Calculated properties

Crystal	System	Method	Remark	Thermodynamic transition level ε(+1/0) relative to the valence band maximum of amorphous ZrO₂ [eV]	Ec − E(+1/0), amorphous ZrO₂ [eV]	Thermodynamic transition level ε(+1/0) relative to the valence band maximum of amorphous Al₂O₃ [eV]	Ec − E(+1/0), amorphous Al₂O₃ [eV]
an O vacancy near the interface of amorphous ZrO2 on amorphous Al2O3	1.8 Å into the amorphous ZrO2 from interface 1, at a site bonded to 4 Zr	HSE	one site in one model; the glass itself may hold the carrier; this method missed its lab check	4.55	0.51	4.59	0.85